First-principles data

Cd1 Mg1 S1 Te1 (Pmm2), -1.5% biaxial strain in the (100) plane by PBEsol (remark: doubtful) => direction-averaged optical dielectric constant 6.268, long-wavelength index of refraction (isotropic average) 2.503
Al1 Ga1 Po1 S4 (I-4) by r2SCAN+D3(BJ) => direction-averaged optical dielectric constant 6.220, long-wavelength index of refraction (isotropic average) 2.494, Δn (n_e − n_o) -0.407
Cl1 F3 H2 Na2 (Pm) by r2SCAN => direction-averaged optical dielectric constant 1.918, long-wavelength index of refraction (isotropic average) 1.385
Ag1 Hg1 P1 S4 (Pc) by r2SCAN => direction-averaged optical dielectric constant 6.605, long-wavelength index of refraction (isotropic average) 2.570
Ag2 S2 Sr1 (P-3m1) by r2SCAN (remark: doubtful) => direction-averaged optical dielectric constant 6.240, long-wavelength index of refraction (isotropic average) 2.498
F6 I1 Rb1 (R-3m) by LDA => direction-averaged optical dielectric constant 2.368, long-wavelength index of refraction (isotropic average) 1.539, Δn (n_e − n_o) 0.034
CsHgInI6 (P312) by LDA => direction-averaged optical dielectric constant 4.262, long-wavelength index of refraction (isotropic average) 2.064, lowest zone-center optical phonon frequency (negative if imaginary) 17.28 cm^-1
Au2 Cs1 Rb1 Se4 Te2 (C2) by PBEsol (remark: doubtful) => direction-averaged optical dielectric constant 10.31, long-wavelength index of refraction (isotropic average) 3.211
In1 N4 Sc1 Y2 (Cmmm) by PBEsol (remark: doubtful) => direction-averaged optical dielectric constant 10.38, long-wavelength index of refraction (isotropic average) 3.222
Ag1 F2 K1 (P63/mmc) by HLE16 => direction-averaged optical dielectric constant 2.026, long-wavelength index of refraction (isotropic average) 1.423, Δn (n_e − n_o) -0.006
O9 Sn2 Sr3 Ti1 (P-3m1) by PBEsol => direction-averaged optical dielectric constant 4.730, long-wavelength index of refraction (isotropic average) 2.175, Δn (n_e − n_o) -0.012
Cl4 Cu1 Sc1 (I-4) by HLE16 => direction-averaged optical dielectric constant 2.932, long-wavelength index of refraction (isotropic average) 1.712, Δn (n_e − n_o) 0.098
In2 S1 Si1 (I-42d) by r2SCAN (remark: doubtful) => direction-averaged optical dielectric constant 10.31, long-wavelength index of refraction (isotropic average) 3.211
YInO3 (Pnma), +0.75% shear strain between [001] and [010] by SG4 => direction-averaged optical dielectric constant 4.626, long-wavelength index of refraction (isotropic average) 2.151
O6 Pd2 Zr1 (P-31m), -0.5% uniaxial strain along [1-100] by PBEsol (remark: doubtful) => direction-averaged optical dielectric constant 10.06, long-wavelength index of refraction (isotropic average) 3.172
S1 Se2 Te1 Zn4 (Pmm2) by PBEsol (remark: doubtful) => direction-averaged optical dielectric constant 7.630, long-wavelength index of refraction (isotropic average) 2.762
Bi2 In1 O6 Sc1 (R3) by PBEsol => direction-averaged optical dielectric constant 6.077, long-wavelength index of refraction (isotropic average) 2.465, Δn (n_e − n_o) -0.096
BiPSe2I2 (Pm) by N12 (remark: doubtful) => direction-averaged optical dielectric constant 11.15, long-wavelength index of refraction (isotropic average) 3.339
At1 S1 Sb1 (P21/m) by PBEsol (remark: doubtful) => direction-averaged optical dielectric constant 11.02, long-wavelength index of refraction (isotropic average) 3.320
Be1 Cu2 S4 Si1 (I-42m), +3% biaxial strain in the (100) plane by EV93 => direction-averaged optical dielectric constant 6.688, long-wavelength index of refraction (isotropic average) 2.586
Cs1 Li2 S4 Sn2 Tl1 (Cm) by PBEsol (remark: doubtful) => direction-averaged optical dielectric constant 7.511, long-wavelength index of refraction (isotropic average) 2.741
As1 Ba1 K1 (F-43m) by r2SCAN => direction-averaged optical dielectric constant 5.557, long-wavelength index of refraction (isotropic average) 2.357, Δn (n_e − n_o) 0.000
Ag1 Cl1 Se1 Sr1 (P4/nmm) by LDA (remark: doubtful) => direction-averaged optical dielectric constant 6.707, long-wavelength index of refraction (isotropic average) 2.590
Ag3 Br3 I1 Na1 (Cm) by r2SCAN+D3(BJ)-ATM => direction-averaged optical dielectric constant 3.577, long-wavelength index of refraction (isotropic average) 1.891